DFT results

When an inhibitor layer of benzaldehyde (bound by benzaldehyde + H* → C7H7O*) on amorphous SiO2 with 4.1 OH per nm² (1.45 nm² cell, 0.7 molecules per nm²) is calculated with r2SCAN+rVV10 (remark: one patch of a glass that a learned potential made; the slab has a lower form; this layer may not form), the mean C-O bond length to the surface is 1.42 Å, the mean fragment charge (Bader) for the largest adsorbed piece of a molecule is 0.64 e and the inhibitor-induced change in the dipole moment of the cell, relative to the uninhibited surface, positive if its positive end points away from the surface is 0.05 e Å. When an inhibitor layer of iodoethane (bound by EtI → C2H5* + I*) on amorphous HfO2 with 6.7 OH per nm² (1.19 nm² cell, 0.8 molecules per nm²) is calculated with r2SCAN+rVV10 (remark: one patch of a glass that a learned potential made), the mean C-O bond length to the surface is 1.45 Å, the mean fragment charge (Bader) for the largest adsorbed piece of a molecule is 0.56 e and the inhibitor-induced change in the dipole moment of the cell, relative to the uninhibited surface, positive if its positive end points away from the surface is -0.38 e Å. We ran r2SCAN+rVV10 on a full inhibitor layer of pentanenitrile (bound by BuCN + H* → C5H10N*) on a-Al$_{2}$O$_{3}$ slab with 7.2 surface OH per nm² (grafting density 4.5 molecules/nm², 1.11 nm² simulation cell) (remark: one patch of a glass that a learned potential made; sensitive to the site; some protons have moved; the slab has a lower form; this layer may not form) and found that its mean C-O bond length to the surface is 1.34 Å, its mean fragment charge (Bader) for the largest adsorbed piece of a molecule is 0.73 e and its inhibitor-induced change in the dipole moment of the cell, relative to the uninhibited surface, positive if its positive end points away from the surface is 0.13 e Å.